Crystal & System & Method & Remark & Stable charge with the Fermi level at the VBM of 4H-SiC [e] & Stable charge with the Fermi level at the CBM of 4H-SiC [e] \\
\hline
Si_C near the SiO2/4H-SiC heterointerface, model 3 with both polar faces & 3.8 Å into the 4H-SiC from interface 1, the Si face, (0001), of 4H-SiC against SiO2, at a site bonded to 4 Si & HISS & one site in one model; shallow levels aren't counted & 1 & 0.00 \\